Calculated properties

Formula, Case, Functional, Remark, Average bond length around Tl [Å], Tl offset from the regular lattice position [Å], ⟨dNN⟩ of the replaced atom in the pure host [Å]
GaSb (F-43m) with Tl on 3.12% of the Ga sites (5.5×10²⁰ cm⁻³), "periodic array of neutral dopants, at the undoped r2SCAN+rVV10 lattice, site symmetry -43m", r²SCAN, not checked against measurements, 2.803, 0.00, 2.643